Q: What does r2SCAN with independent particles and HSE06's gap, where absorption reaches 1 per μm give for orthorhombic Ca$_{3}$PbSe$_{4}$ (space group Pmmm) (gap: HSE06, wavelength: 589, thickness: 500) (remark: by direct transitions alone, 0.14 eV above the indirect gap)?
A: The photon energy at which the absorption coefficient reaches 1 μm⁻¹ is 2.58 eV.

When Mg2SnO4 (spinel, Fd-3m) is measured, the density is 4.864 g/cm³ (X-ray density).
Task: estimate the DFT (r2SCAN) result for inverse spinel Mg2SnO4 (space group Imma).
Answer: mass density 4.76 g cm⁻³, formation energy with respect to competing phases 10 meV/atom and E$_{coh}$ per atom 5.08 eV atom⁻¹

Task: estimate the hybrid DFT (HSE06) result for tetragonal K$_{10}$O$_{3}$I$_{4}$ (space group I4/mmm).
Answer: calculated bandgap 2.36 eV

Q: What does DFT (r2SCAN) give for the magnetoplumbite-type CaAl$_{12}$O$_{19}$ (0001) surface (remark: may be polar)?
A: The specific surface energy is 1.83 J/m2.